DFT results

formula	space group	system	method	remark	result
rock-salt BaO	-	-	AFQMC	-	volume 21.2 Å³/atom
rhombohedral MnPtH$_{6}$	R-3	-	HSE06	-	net moment 0.00 μB/atom
trigonal Ca$_{3}$SSe$_{2}$	P-3m1	at 1 GPa	LDA	-	theoretical smallest direct gap 2.748 eV
CoAg5	Cmmm	-	PET-OMat-S (machine-learned potential)	not the ground state	volume 16.8 Å³/atom